Q: What does PBEsol on HSE06 geometries give for the oxygen interstitial paired with the oxygen interstitial in 4H-CSi (4H polytype, charge -1, spin 1/2, about C1 symmetry) (remark: this charge is never the stable one)?
A: The total spin population on the C atoms is 0.63 electrons, the total spin population on the O atoms is 0.24 electrons and the total spin population on the Si atoms is 0.13 electrons.